Simulation summary

Within r2SCAN-D4/SMD//B3LYP-D4 with no outer waters, the aqueous conversion of [Ga(C3H6NO2)(H2O)4]²⁺ (octahedral, singlet, ligand bound by 1 amine N and 1 carboxyl O) to [Ga(C3H7NO2)(OH)(H2O)3]²⁺ (octahedral, singlet, ligand bound by 2 carboxyl O, protonated at amine N) (balanced by liquid water; ligand, in any protonation state: L-alaninate) (remark: not checked against measurements) is found to have a ΔG°(25 °C) of 11.7 kJ mol⁻¹.